| Formula | Symmetry | Functional | Remark | Result |
|---|---|---|---|---|
| Ge<sub>2</sub>RuO<sub>6</sub> | P-31m, #162 | r²SCAN | the magnetic order is undecided | highest magnetic moment on any atom 1.12 Bohr magnetons; saturation magnetization 0.00 T |
| NaLi3Fe4Mo4O20 | Cm | r²SCAN+U | - | highest magnetic moment on any atom 3.84 Bohr magnetons; saturation magnetization 0.00 T; energy change from FM to the most stable non-FM ordering -201 meV per magnetic atom |
| Co<sub>2</sub>Ni | Fd-3m, #227 | r²SCAN | - | highest magnetic moment on any atom 2.00 Bohr magnetons; saturation magnetization 1.53 T; absolute DOS spin polarization at E<sub>F</sub> 68 %; energy change from FM to the most stable non-FM ordering 127 meV per magnetic atom |
| Ni2MnGeO6 | R3 | r²SCAN+U | the magnetic order is undecided | highest magnetic moment on any atom 2.62 Bohr magnetons; saturation magnetization 0.12 T; energy change from FM to the most stable non-FM ordering -21 meV per magnetic atom |
| SrFe<sub>2</sub>S<sub>4</sub> | I422, #97 | r²SCAN | - | highest magnetic moment on any atom 3.30 Bohr magnetons; saturation magnetization 0.00 T; energy change from FM to the most stable non-FM ordering -561 meV per magnetic atom |
| La3MoS6 | Pmc21 | r²SCAN+rVV10 | - | highest magnetic moment on any atom 1.34 Bohr magnetons; saturation magnetization 0.00 T |
| FeAg | P4/mmm, #123 | r²SCAN | - | highest magnetic moment on any atom 3.17 Bohr magnetons; saturation magnetization 1.19 T; absolute DOS spin polarization at E<sub>F</sub> 52 %; energy change from FM to the most stable non-FM ordering 47 meV per magnetic atom |
| Lu<sub>2</sub>FeCoC<sub>2</sub> | Pmmm, #47 | GGA-PBEsol | - | highest magnetic moment on any atom 1.45 Bohr magnetons; saturation magnetization 0.00 T; absolute DOS spin polarization at E<sub>F</sub> 0.00 %; energy change from FM to the most stable non-FM ordering -13 meV per magnetic atom |
| KCrTeSe | F-43m, #216 | r²SCAN+rVV10 | - | highest magnetic moment on any atom 3.18 Bohr magnetons; saturation magnetization 0.34 T; energy change from FM to the most stable non-FM ordering 23 meV per magnetic atom |
| MgCo<sub>3</sub>Zn<sub>2</sub> | P4/mmm, #123 | r²SCAN | the magnetic order is undecided | highest magnetic moment on any atom 2.20 Bohr magnetons; saturation magnetization 0.00 T; absolute DOS spin polarization at E<sub>F</sub> 0.00 %; energy change from FM to the most stable non-FM ordering -1 meV per magnetic atom |
| Mn<sub>3</sub>InGaAs<sub>4</sub> | P-42m, #111 | r²SCAN+rVV10 | - | highest magnetic moment on any atom 4.11 Bohr magnetons; saturation magnetization 0.28 T; absolute DOS spin polarization at E<sub>F</sub> 11 %; energy change from FM to the most stable non-FM ordering -306 meV per magnetic atom |
| CuSc2O3(TeO3) | Pc | r²SCAN+rVV10 | the magnetic order is undecided | highest magnetic moment on any atom 0.65 Bohr magnetons; saturation magnetization 0.00 T; energy change from FM to the most stable non-FM ordering -2 meV per magnetic atom |